First-principles data

We ran r2SCAN on the Cᵢ defect in ThNi (space group Pnma, #62) and found that its binding energy of an extra carbon atom to the host lattice is -0.04 eV, its effective volume of one added carbon atom is 4.7 Å^3 and its Δμ_tot of the cell upon incorporation of a single C atom is -2.05 μ_B.

When MgIBr (space group P-3m1) is calculated with DD-RSH-CAM with spin-orbit coupling, the offset of the lowest direct gap above the band gap calculated with DD-RSH-CAM is 0.00 eV.

We ran r2SCAN on Hf₂IrGa₈ (space group P4/mmm, #123) and found that its net magnetic moment μ is 0.00 μB/atom.

When the (0001) surface of Li2PdCl6 (space group P-31m) is calculated with HSE06, with the vacuum from r2SCAN+rVV10, the HSE06 ionization potential is 8.78 eV and the HSE06 electron affinity of the most stable surface is 5.97 eV.

We ran VASP (PBEsol, Makov-Payne) on germanium in −1%-strained Al₄₀Ga₈N₄₈ and found that its depth of the (+1/−1) charge-state transition level is 0.156 eV, its defect correlation energy U is -0.207 eV and its optical ionisation energy is 1.77 eV.

We ran PBE with harmonic transition-state theory and trapping on H in Cu with 8 ppm Ti at 160 °C and found that its log₁₀[D_app/(m² s⁻¹)] is -10.49 and its log10 of the permeability in mol m⁻¹ s⁻¹ Pa^(−1/2) is -16.17.

When Ba₂MgAl₄Si (space group P4mm, #99) is calculated with PBE, the net magnetic moment μ is 0.00 μB/atom.

We ran r2SCAN on TiMo₂CN₂ (space group P6₃/mmc, #194) and found that its density is 7.77 g/cm^3, its energy relative to competing phases is 97 meV per atom, its cohesive energy per atom is 6.33 eV atom⁻¹ and its DOS at the Fermi level is 0.44 per eV per atom.